First-principles data

According to TASK on r²SCAN geometries, bulk SiGe (F-43m) in which 3.12% of the germanium sites are occupied by bismuth (impurity density 7.3×10²⁰ cm⁻³) (atomically ordered alloy, neutral dopants on a regular lattice, r2SCAN cell of the dopant-free crystal, SOC off) (remark: not checked against measurements; the mass is rough, as the band is strongly mixed) has a band velocity renormalization v/v_undoped at the Fermi surface (corrected for Brillouin-zone folding) of 1.02.
At the TASK on r²SCAN geometries level, GaN (hexagonal, P63mc) with 2.78% Se occupancy on the N site (1.2×10²¹ cm⁻³) (non-SOC calculation, ordered array of neutral impurities, host at its undoped r2SCAN lattice constants) (remark: not checked against measurements) shows a band velocity renormalization v/v_undoped at the Fermi surface (corrected for Brillouin-zone folding) of 0.99, a Bloch character of the unfolded band at the Fermi energy of 92 %, a fraction of the band's weight on selenium at the Fermi surface of 0.6 % and a projected weight of the undoped band on the atom to be replaced, at the Fermi surface of 1.8 %.
At the HSE06 on r²SCAN geometries level, Cd-substituted GaAs (F-43m, Ga-site dopant fraction 6.25%, dopant concentration 1.4×10²¹ cm⁻³) (non-SOC calculation, ordered array of neutral impurities, host at its undoped r2SCAN lattice constants) (remark: not checked against measurements) shows a band velocity renormalization v/v_undoped at the Fermi surface (corrected for Brillouin-zone folding) of 0.97, a Bloch character of the unfolded band at the Fermi energy of 78 %, a fraction of the band's weight on cadmium at the Fermi surface of 5.4 % and a projected weight of the undoped band on the atom to be replaced, at the Fermi surface of 1.8 %.
According to DFT (r2SCAN), bulk InAs (F-43m) in which 3.7% of the indium sites are occupied by tin (impurity density 6.6×10²⁰ cm⁻³) (neutral dopant repeated periodically, cell clamped at the dopant-free r2SCAN+rVV10 lattice, SO coupling ignored) (remark: not checked against measurements; the band is ill-defined at some k-points) has a band velocity renormalization v/v_undoped at the Fermi surface (corrected for Brillouin-zone folding) of 1, a Bloch character of the unfolded band at the Fermi energy of 89 %, a fraction of the band's weight on tin at the Fermi surface of 4.4 % and a projected weight of the undoped band on the atom to be replaced, at the Fermi surface of 2.5 %.
According to DFT (r2SCAN), Ge-doped 3C-SiC (F-43m) with 3.12% of the C sites substituted (1.5×10²¹ cm⁻³) (non-SOC calculation, ordered array of neutral impurities, host at its undoped r2SCAN lattice constants) (remark: not checked against measurements) has a v_doped/v_undoped (conduction band velocity, supercell folding corrected, at the filling level for one electron per dopant) of 1, a Bloch spectral weight of the unfolded CB where EF would lie if each dopant donated one electron of 91 %, a site-projected CB weight on Ge (at the filling level for 1 electron/dopant) of 2.6 % and a projected weight of the undoped conduction band on the atom to be replaced, at the level one electron per dopant would reach of 0.9 %.
According to TASK on r²SCAN geometries, bulk SiGe (F-43m) in which 1.56% of the germanium sites are occupied by bismuth (impurity density 3.7×10²⁰ cm⁻³) (atomically ordered alloy, neutral dopants on a regular lattice, r2SCAN cell of the dopant-free crystal, SOC off) (remark: not checked against measurements; the mass is rough, as the band is strongly mixed) has a band velocity renormalization v/v_undoped at the Fermi surface (corrected for Brillouin-zone folding) of 1.03.
According to LAK on r²SCAN geometries, bulk SiGe (F-43m) in which 0.926% of the germanium sites are occupied by gallium (impurity density 2.2×10²⁰ cm⁻³) (atomically ordered alloy, neutral dopants on a regular lattice, r2SCAN cell of the dopant-free crystal, SOC off) (remark: not checked against measurements) has a band velocity renormalization v/v_undoped at the Fermi surface (corrected for Brillouin-zone folding) of 0.99, a Bloch character of the unfolded band at the Fermi energy of 94 %, a fraction of the band's weight on gallium at the Fermi surface of 1.9 % and a projected weight of the undoped band on the atom to be replaced, at the Fermi surface of 0.5 %.
According to DFT (r2SCAN), the P42/mnm phase of SnO2 containing 1.1×10²¹ niobium atoms per cm³ in place of 4.17% of its tin atoms (non-SOC calculation, ordered array of neutral impurities, host at its undoped r2SCAN lattice constants) (remark: not checked against measurements; dopant states pin the Fermi level, so the carrier count is an estimate) has a band velocity relative to the undoped band's (corrected for the array's band folding, conduction band, at the level that 0.5 electrons per dopant would reach) of 0.96, a spectral weight kept by the unfolded band (conduction band, at the level that 0.5 electrons per dopant would reach) of 95 %, a share of the band on Nb (conduction band, at the level that 0.5 electrons per dopant would reach) of 0.6 % and a share of the band on the replaced atom before doping (conduction band, at the level that 0.5 electrons per dopant would reach) of 2.3 %.
According to LAK on r²SCAN geometries, 3C-SiC (space group F-43m) with 0.926% of the Si atoms replaced by Te (4.5×10²⁰ cm⁻³) (non-SOC calculation, ordered array of neutral impurities, host at its undoped r2SCAN lattice constants) (remark: not checked against measurements) has a band velocity renormalization v/v_undoped at the Fermi surface (corrected for Brillouin-zone folding) of 0.96, a Bloch character of the unfolded band at the Fermi energy of 82 %, a fraction of the band's weight on tellurium at the Fermi surface of 11 % and a projected weight of the undoped band on the atom to be replaced, at the Fermi surface of 0.7 %.
At the TASK on r²SCAN geometries level, bulk SiGe (F-43m) in which 1.56% of the germanium sites are occupied by aluminum (impurity density 3.7×10²⁰ cm⁻³) (atomically ordered alloy, neutral dopants on a regular lattice, r2SCAN cell of the dopant-free crystal, SOC off) (remark: not checked against measurements) shows a band velocity renormalization v/v_undoped at the Fermi surface (corrected for Brillouin-zone folding) of 0.98, a Bloch character of the unfolded band at the Fermi energy of 95 %, a fraction of the band's weight on aluminum at the Fermi surface of 1.6 % and a projected weight of the undoped band on the atom to be replaced, at the Fermi surface of 1.0 %.
At the TASK on r²SCAN geometries level, InGaZnO4 (R3m) with Nb on 6.25% of the Ga sites (7.7×10²⁰ cm⁻³) (crystal with Ga and Zn in separate layers, periodic array of neutral dopants, at the undoped r2SCAN lattice, site symmetry m, no spin-orbit coupling) (remark: not checked against measurements; another form is close in energy, and other methods may prefer it) shows a band velocity renormalization v/v_undoped at the Fermi surface (corrected for Brillouin-zone folding) of 0.98, a Bloch character of the unfolded band at the Fermi energy of 98 %, a fraction of the band's weight on niobium at the Fermi surface of 0.9 % and a projected weight of the undoped band on the atom to be replaced, at the Fermi surface of 1.1 %.
According to DFT (r2SCAN), GaN (hexagonal, P63mc) with 2.78% Si occupancy on the Ga site (1.2×10²¹ cm⁻³) (non-SOC calculation, ordered array of neutral impurities, host at its undoped r2SCAN lattice constants) (remark: not checked against measurements) has a band velocity renormalization v/v_undoped at the Fermi surface (corrected for Brillouin-zone folding) of 0.99, a Bloch character of the unfolded band at the Fermi energy of 98 %, a fraction of the band's weight on silicon at the Fermi surface of 0.8 % and a projected weight of the undoped band on the atom to be replaced, at the Fermi surface of 1.0 %.
According to TASK on r²SCAN geometries, Nb-doped SnO2 (P42/mnm, 2.08% of Sn sites substituted, 5.7×10²⁰ cm⁻³) (non-SOC calculation, ordered array of neutral impurities, host at its undoped r2SCAN lattice constants) (remark: not checked against measurements; dopant states pin the Fermi level, so the carrier count is an estimate) has a v_doped/v_undoped (conduction band velocity, supercell folding corrected, at the filling level for one electron per dopant) of 0.98, a Bloch spectral weight of the unfolded CB where EF would lie if each dopant donated one electron of 94 %, a site-projected CB weight on Nb (at the filling level for 1 electron/dopant) of 2.1 % and a projected weight of the undoped conduction band on the atom to be replaced, at the level one electron per dopant would reach of 1.2 %.
According to DFT (r2SCAN), the P42/mnm phase of SnO2 containing 1.1×10²¹ hafnium atoms per cm³ in place of 4.17% of its tin atoms (non-SOC calculation, ordered array of neutral impurities, host at its undoped r2SCAN lattice constants) (remark: not checked against measurements) has a v_doped/v_undoped (conduction band velocity, supercell folding corrected, at the filling level for one electron per dopant) of 0.96, a Bloch spectral weight of the unfolded CB where EF would lie if each dopant donated one electron of 97 %, a site-projected CB weight on Hf (at the filling level for 1 electron/dopant) of 0.5 % and a projected weight of the undoped conduction band on the atom to be replaced, at the level one electron per dopant would reach of 2.2 %.
At the HSE06 on r²SCAN geometries level, ZnO (hexagonal, P63mc) with 6.25% S occupancy on the O site (2.6×10²¹ cm⁻³) (non-SOC calculation, ordered array of neutral impurities, host at its undoped r2SCAN lattice constants) (remark: not checked against measurements) shows a v_doped/v_undoped (conduction band velocity, supercell folding corrected, at the filling level for one electron per dopant) of 1.01, a Bloch spectral weight of the unfolded CB where EF would lie if each dopant donated one electron of 93 %, a site-projected CB weight on S (at the filling level for 1 electron/dopant) of 2.8 % and a projected weight of the undoped conduction band on the atom to be replaced, at the level one electron per dopant would reach of 3.6 %.
At the DFT (r2SCAN) level, In-site-doped In2O3 (Ia-3) with [Sc]/([Sc] + [In]) = 3.12% (9.5×10²⁰ cm⁻³) (neutral dopant in a periodic supercell, site coordinated by 6 O, undoped r2SCAN lattice parameters, site symmetry 2, without SOC) (remark: not checked against measurements; another form is close in energy, and other methods may prefer it) shows a v_doped/v_undoped (conduction band velocity, supercell folding corrected, at the filling level for one electron per dopant) of 0.98, a Bloch spectral weight of the unfolded CB where EF would lie if each dopant donated one electron of 98 %, a site-projected CB weight on Sc (at the filling level for 1 electron/dopant) of 0.4 % and a projected weight of the undoped conduction band on the atom to be replaced, at the level one electron per dopant would reach of 1.7 %.
At the LAK on r²SCAN geometries level, ZnO (P63mc) with I on 2.78% of the O sites (1.2×10²¹ cm⁻³) (periodic array of neutral dopants, at the undoped r2SCAN lattice, no spin-orbit coupling) (remark: not checked against measurements) shows a band velocity renormalization v/v_undoped at the Fermi surface (corrected for Brillouin-zone folding) of 1.01, a Bloch character of the unfolded band at the Fermi energy of 93 %, a fraction of the band's weight on iodine at the Fermi surface of 1.6 % and a projected weight of the undoped band on the atom to be replaced, at the Fermi surface of 1.5 %.
According to LAK on r²SCAN geometries, SnO2 (P42/mnm) with H on 2.08% of the O sites (1.1×10²¹ cm⁻³) (periodic array of neutral dopants, at the undoped r2SCAN lattice, no spin-orbit coupling) (remark: not checked against measurements) has a band velocity renormalization v/v_undoped at the Fermi surface (corrected for Brillouin-zone folding) of 0.71, a Bloch character of the unfolded band at the Fermi energy of 72 %, a fraction of the band's weight on hydrogen at the Fermi surface of 0.7 % and a projected weight of the undoped band on the atom to be replaced, at the Fermi surface of 0.9 %.
At the LAK on r²SCAN geometries level, bulk InAs (F-43m) in which 1.56% of the arsenic sites are occupied by carbon (impurity density 2.8×10²⁰ cm⁻³) (neutral dopant repeated periodically, cell clamped at the dopant-free r2SCAN+rVV10 lattice, SO coupling ignored) (remark: not checked against measurements) shows a band velocity renormalization v/v_undoped at the Fermi surface (corrected for Brillouin-zone folding) of 0.98, a Bloch character of the unfolded band at the Fermi energy of 99 %, a fraction of the band's weight on carbon at the Fermi surface of 1.2 % and a projected weight of the undoped band on the atom to be replaced, at the Fermi surface of 1.1 %.
At the LAK on r²SCAN geometries level, bulk SiGe (F-43m) in which 3.12% of the germanium sites are occupied by thallium (impurity density 7.3×10²⁰ cm⁻³) (atomically ordered alloy, neutral dopants on a regular lattice, r2SCAN cell of the dopant-free crystal, SOC off) (remark: not checked against measurements) shows a band velocity renormalization v/v_undoped at the Fermi surface (corrected for Brillouin-zone folding) of 0.97, a Bloch character of the unfolded band at the Fermi energy of 73 %, a fraction of the band's weight on thallium at the Fermi surface of 9.5 % and a projected weight of the undoped band on the atom to be replaced, at the Fermi surface of 1.8 %.
According to DFT (r2SCAN), N-substituted Si3Ge (P-4m2, 2.08% of Si atoms replaced, dopant density 7.5×10²⁰ cm⁻³) (ordered alloy, periodic array of neutral dopants, site beside 4 Si, at the undoped r2SCAN lattice, site symmetry m, no spin-orbit coupling) (remark: not checked against measurements) has a v_doped/v_undoped (conduction band velocity, supercell folding corrected, at the filling level for one electron per dopant) of 0.72, a Bloch spectral weight of the unfolded CB where EF would lie if each dopant donated one electron of 61 %, a site-projected CB weight on N (at the filling level for 1 electron/dopant) of 3.3 % and a projected weight of the undoped conduction band on the atom to be replaced, at the level one electron per dopant would reach of 1.5 %.
According to TASK on r²SCAN geometries, Mg-substituted InAs (F-43m, In-site dopant fraction 6.25%, dopant concentration 1.1×10²¹ cm⁻³) (neutral dopant repeated periodically, cell clamped at the dopant-free r2SCAN+rVV10 lattice, SO coupling ignored) (remark: not checked against measurements) has a band velocity renormalization v/v_undoped at the Fermi surface (corrected for Brillouin-zone folding) of 0.94, a Bloch character of the unfolded band at the Fermi energy of 97 %, a fraction of the band's weight on magnesium at the Fermi surface of 0.6 % and a projected weight of the undoped band on the atom to be replaced, at the Fermi surface of 1.6 %.
According to LAK on r²SCAN geometries, GaN (hexagonal, P63mc) with 6.25% Ge occupancy on the Ga site (2.7×10²¹ cm⁻³) (non-SOC calculation, ordered array of neutral impurities, host at its undoped r2SCAN lattice constants) (remark: not checked against measurements) has a band velocity renormalization v/v_undoped at the Fermi surface (corrected for Brillouin-zone folding) of 1, a Bloch character of the unfolded band at the Fermi energy of 90 %, a fraction of the band's weight on germanium at the Fermi surface of 8.9 % and a projected weight of the undoped band on the atom to be replaced, at the Fermi surface of 2.3 %.
According to TASK on r²SCAN geometries, bulk SiGe (F-43m) in which 3.12% of the germanium sites are occupied by tin (impurity density 7.3×10²⁰ cm⁻³) (atomically ordered alloy, neutral dopants on a regular lattice, r2SCAN cell of the dopant-free crystal, SOC off) (remark: not checked against measurements) has a v_doped/v_undoped (conduction band velocity, supercell folding corrected, at the filling level for one electron per dopant) of 1, a Bloch spectral weight of the unfolded CB where EF would lie if each dopant donated one electron of 98 %, a site-projected CB weight on Sn (at the filling level for 1 electron/dopant) of 1.7 % and a projected weight of the undoped conduction band on the atom to be replaced, at the level one electron per dopant would reach of 1.6 %.
At the TASK on r²SCAN geometries level, heavily doped InGaZnO4 (R3m) in which 1.4×10²¹ aluminum atoms per cm³ replace 11.1% of the zinc atoms (periodically doped crystal, Ga and Zn segregated by layer, neutral dopants, cell held at the pristine r2SCAN size and shape, no spin-orbit interaction) (remark: not checked against measurements) shows a band velocity renormalization v/v_undoped at the Fermi surface (corrected for Brillouin-zone folding) of 1, a Bloch character of the unfolded band at the Fermi energy of 99 %, a fraction of the band's weight on aluminum at the Fermi surface of 0.4 % and a projected weight of the undoped band on the atom to be replaced, at the Fermi surface of 0.8 %.
According to LAK on r²SCAN geometries, R3m InGaZnO4 with Hf substituted for 4% of the Ga atoms (4.9×10²⁰ cm⁻³) (periodically doped crystal, Ga and Zn segregated by layer, neutral dopants, cell held at the pristine r2SCAN size and shape, no spin-orbit interaction) (remark: not checked against measurements) has a band velocity renormalization v/v_undoped at the Fermi surface (corrected for Brillouin-zone folding) of 0.99, a Bloch character of the unfolded band at the Fermi energy of 99 %, a fraction of the band's weight on hafnium at the Fermi surface of 0.4 % and a projected weight of the undoped band on the atom to be replaced, at the Fermi surface of 0.7 %.
According to TASK on r²SCAN geometries, ZnO (P63mc) with La on 2.78% of the Zn sites (1.2×10²¹ cm⁻³) (periodic array of neutral dopants, at the undoped r2SCAN lattice, no spin-orbit coupling) (remark: not checked against measurements) has a band velocity renormalization v/v_undoped at the Fermi surface (corrected for Brillouin-zone folding) of 0.99, a Bloch character of the unfolded band at the Fermi energy of 94 %, a fraction of the band's weight on lanthanum at the Fermi surface of 1.6 % and a projected weight of the undoped band on the atom to be replaced, at the Fermi surface of 1.2 %.
At the HSE06 on r²SCAN geometries level, β-Ga2O3 (C2/m) with Sn on 2.5% of the Ga sites (9.5×10²⁰ cm⁻³) (periodic array of neutral dopants, site beside 6 O, at the undoped r2SCAN lattice, no spin-orbit coupling) (remark: not checked against measurements) shows a band velocity renormalization v/v_undoped at the Fermi surface (corrected for Brillouin-zone folding) of 1.02, a Bloch character of the unfolded band at the Fermi energy of 96 %, a fraction of the band's weight on tin at the Fermi surface of 5.1 % and a projected weight of the undoped band on the atom to be replaced, at the Fermi surface of 1.3 %.
According to DFT (r2SCAN), Ga-substituted Si3Ge (P-4m2, 3.12% of Ge atoms replaced, dopant density 3.8×10²⁰ cm⁻³) (atomically ordered alloy, neutral dopants on a regular lattice, r2SCAN cell of the dopant-free crystal, SOC off) (remark: not checked against measurements) has a band velocity renormalization v/v_undoped at the Fermi surface (corrected for Brillouin-zone folding) of 0.98, a Bloch character of the unfolded band at the Fermi energy of 93 %, a fraction of the band's weight on gallium at the Fermi surface of 3.6 % and a projected weight of the undoped band on the atom to be replaced, at the Fermi surface of 1.1 %.
At the TASK on r²SCAN geometries level, GaN (space group P6_3mc) doped with 9.2×10²⁰ cm⁻³ of Si replacing 2.08% of the N atoms (non-SOC calculation, ordered array of neutral impurities, host at its undoped r2SCAN lattice constants) (remark: not checked against measurements) shows a band velocity relative to the undoped band's (corrected for the array's band folding, valence band, at the level that one hole per dopant would reach) of 0.91, a spectral weight retained by the unfolded valence band at the level one hole per dopant would reach of 73 %, a share of the band on Si (valence band, at the level that one hole per dopant would reach) of 0.6 % and a share of the band on the replaced atom before doping (valence band, at the level that one hole per dopant would reach) of 1.6 %.
At the TASK on r²SCAN geometries level, Y-substituted InAs (F-43m, In-site dopant fraction 6.25%, dopant concentration 1.1×10²¹ cm⁻³) (neutral dopant repeated periodically, cell clamped at the dopant-free r2SCAN+rVV10 lattice, SO coupling ignored) (remark: not checked against measurements) shows a v_doped/v_undoped (conduction band velocity, supercell folding corrected, at the filling level for one electron per dopant) of 1.02, a Bloch spectral weight of the unfolded CB where EF would lie if each dopant donated one electron of 87 %, a site-projected CB weight on Y (at the filling level for 1 electron/dopant) of 3.3 % and a projected weight of the undoped conduction band on the atom to be replaced, at the level one electron per dopant would reach of 3.2 %.
At the TASK on r²SCAN geometries level, 3C-SiC (F-43m) with Bi on 1.56% of the C sites (7.6×10²⁰ cm⁻³) (periodic array of neutral dopants, at the undoped r2SCAN lattice, no spin-orbit coupling) (remark: not checked against measurements) shows a band velocity renormalization v/v_undoped at the Fermi surface (corrected for Brillouin-zone folding) of 1.02, a Bloch character of the unfolded band at the Fermi energy of 73 %, a fraction of the band's weight on bismuth at the Fermi surface of 3.9 % and a projected weight of the undoped band on the atom to be replaced, at the Fermi surface of 0.4 %.